Simulation summary

Q: What does r²SCAN give for Li2MnSiS4 (space group I-4)?
A: The minimum optical phonon frequency at q = 0 is 109 cm⁻¹.

Q: What does r2SCAN+D4 give for Bi3AsTe6 (space group R3m)?
A: The minimum optical phonon frequency at q = 0 is 11 cm⁻¹ and the frequency of the highest optical mode at the Γ point (LO–TO splitting included) is 175 cm⁻¹.

Task: estimate the r2SCAN+rVV10 result for Al2TeS2 (space group I41md).
Answer: minimum optical phonon frequency at q = 0 62 cm⁻¹, frequency of the highest optical mode at the Γ point (LO–TO splitting included) 503 cm⁻¹ and average polar-mode frequency ⟨ω⟩ 162 cm⁻¹

Q: What does r2SCAN+U give for TiVO4 (space group Cmmm)?
A: The minimum optical phonon frequency at q = 0 is -188 cm⁻¹.

Q: What does r2SCAN+U give for Cu4Mg2V6O21 (space group P1)?
A: The minimum optical phonon frequency at q = 0 is 33 cm⁻¹.

Task: estimate the GGA-PBEsol result for CoSn (space group P6/mmm).
Answer: minimum optical phonon frequency at q = 0 82 cm⁻¹, maximum phonon frequency ω_max at the Gamma point (no NAC) 273 cm⁻¹ and RMS phonon frequency 172.3 cm⁻¹

Task: estimate the r²SCAN result for Gd2InSbO7 (space group Imma).
Answer: minimum optical phonon frequency at q = 0 39 cm⁻¹

Task: estimate the r2SCAN+U result for FeGeSbO6 (space group P42nm).
Answer: minimum optical phonon frequency at q = 0 126 cm⁻¹

Q: What does r2SCAN+rVV10 give for AgIn5Te8 (space group P-42m)?
A: The minimum optical phonon frequency at q = 0 is 29 cm⁻¹, the frequency of the highest optical mode at the Γ point (LO–TO splitting included) is 191 cm⁻¹ and the largest principal static dielectric constant is 12.8.

Q: What does r²SCAN give for Bi4Ir6O19 (space group I23)?
A: The minimum optical phonon frequency at q = 0 is 38 cm⁻¹ and the maximum phonon frequency ω_max at the Gamma point (no NAC) is 748 cm⁻¹.

Task: estimate the r2SCAN+U result for CaMnGe2O6 (space group C2/c).
Answer: minimum optical phonon frequency at q = 0 83 cm⁻¹

Task: estimate the r2SCAN+U result for Cu2NiSiO5 (space group C2/m).
Answer: minimum optical phonon frequency at q = 0 107 cm⁻¹

Task: estimate the r2SCAN+rVV10 result for In7Te10 (space group R32).
Answer: minimum optical phonon frequency at q = 0 24 cm⁻¹, frequency of the highest optical mode at the Γ point (LO–TO splitting included) 198 cm⁻¹ and largest principal static dielectric constant 13.8

Q: What does r2SCAN+rVV10 give for Ag2BeSnS4 (space group I-42m)?
A: The minimum optical phonon frequency at q = 0 is 49 cm⁻¹, the frequency of the highest optical mode at the Γ point (LO–TO splitting included) is 569 cm⁻¹ and the largest principal static dielectric constant is 9.83.

Task: estimate the r2SCAN+rVV10 result for ScSbTe3 (space group Pnma).
Answer: minimum optical phonon frequency at q = 0 22 cm⁻¹, frequency of the highest optical mode at the Γ point (LO–TO splitting included) 257 cm⁻¹ and average polar-mode frequency ⟨ω⟩ 43 cm⁻¹

Task: estimate the r2SCAN+rVV10 result for Sr5In2Bi6 (space group Pbam).
Answer: minimum optical phonon frequency at q = 0 22 cm⁻¹ and maximum phonon frequency ω_max at the Gamma point (no NAC) 150 cm⁻¹

Q: What does r²SCAN give for InCrCl6 (space group C2)?
A: The minimum optical phonon frequency at q = 0 is 83 cm⁻¹.

Task: estimate the r2SCAN+U result for Mg2CoV2O8 (space group Cmce).
Answer: minimum optical phonon frequency at q = 0 130 cm⁻¹

Q: What does r2SCAN+U give for CaFeSi2O6 hedenbergite?
A: The minimum optical phonon frequency at q = 0 is 106 cm⁻¹.

Task: estimate the r²SCAN result for BaCrTeO6 (space group C2).
Answer: minimum optical phonon frequency at q = 0 91 cm⁻¹

Q: What does r2SCAN+rVV10 give for Sb2TeS2 (space group R3m)?
A: The minimum optical phonon frequency at q = 0 is 35 cm⁻¹, the frequency of the highest optical mode at the Γ point (LO–TO splitting included) is 254 cm⁻¹ and the out-of-plane ε0 is 16.73.

Task: estimate the r²SCAN result for YZr4N6 (space group Cmcm).
Answer: minimum optical phonon frequency at q = 0 61 cm⁻¹ and maximum phonon frequency ω_max at the Gamma point (no NAC) 704 cm⁻¹

Task: estimate the r2SCAN+D4 result for GaS (space group R-3m).
Answer: minimum optical phonon frequency at q = 0 76 cm⁻¹, frequency of the highest optical mode at the Γ point (LO–TO splitting included) 366 cm⁻¹ and largest principal static dielectric constant 9.46

Task: estimate the r2SCAN+rVV10 result for Tl2HgSnS4 (space group I-42m).
Answer: minimum optical phonon frequency at q = 0 20 cm⁻¹, frequency of the highest optical mode at the Γ point (LO–TO splitting included) 366 cm⁻¹ and largest principal static dielectric constant 43.5

Q: What does r2SCAN+U give for Mn3WO6 (space group R-3)?
A: The minimum optical phonon frequency at q = 0 is 75 cm⁻¹.

Q: What does r2SCAN+U give for MgMo2O5 (space group Cmcm)?
A: The minimum optical phonon frequency at q = 0 is 83 cm⁻¹.

Task: estimate the r2SCAN+U result for FeIn3Ti2O10 (space group P21).
Answer: minimum optical phonon frequency at q = 0 70 cm⁻¹

Q: What does r²SCAN give for PbGeO3 (space group R-3)?
A: The minimum optical phonon frequency at q = 0 is 85 cm⁻¹ and the maximum phonon frequency ω_max at the Gamma point (no NAC) is 722 cm⁻¹.

Q: What does r2SCAN+U give for Mg2NiTa2O8 (space group C2/c)?
A: The minimum optical phonon frequency at q = 0 is 85 cm⁻¹.

Task: estimate the r2SCAN+U result for TlCr(SO4)2 (space group C2/m).
Answer: minimum optical phonon frequency at q = 0 35 cm⁻¹

Q: What does r2SCAN+rVV10 give for Li4SnSe4 (space group Pnma)?
A: The minimum optical phonon frequency at q = 0 is 22 cm⁻¹, the frequency of the highest optical mode at the Γ point (LO–TO splitting included) is 436 cm⁻¹ and the dielectric factor 1/ε∞ − 1/ε0 in the Fröhlich coupling is 0.1064.

Q: What does r²SCAN give for Al3CrO6 (space group R3)?
A: The minimum optical phonon frequency at q = 0 is 290 cm⁻¹.